1. Ca$_{8}$PbZnFe$_{6}$Si$_{16}$O$_{48}$ [C2, monoclinic]: r2SCAN+U volume per atom 11.6 Å³/atom
2. CsCl-type NiAl: DFT (r2SCAN) ΔE for the lowest-energy site swap of two unlike atoms 2.38 eV
3. TbMnO3 [Pnma]: r2SCAN+U B$_{0}$ 174 GPa [experiment: bulk modulus = 188 GPa (orthorhombic, synchrotron XRD)]
4. MgHg4Se5 [I-4]: r2SCAN+rVV10 modulus of rigidity 13 GPa, elastic modulus 37 GPa
5. TaWB [Cmcm]: DFT (r2SCAN) net magnetic moment μ 0.00 μB per atom
6. Sr4Zn3Ga [Pmm2]: DFT (r2SCAN) volume per atom 31.2 Å³/atom
7. LiC5O4NH8 [P1]: r2SCAN+D4 net magnetic moment μ 0.00 μB per atom
8. Hf$_{3}$Ir [I$\bar{4}$2m, tetragonal], $\mathrm{Si_{i}}$: DFT (r2SCAN) lattice volume expansion due to a single silicon interstitial 22.2 Å^3, change in total magnetic moment of the cell on adding one Si atom -1.7 Bohr magnetons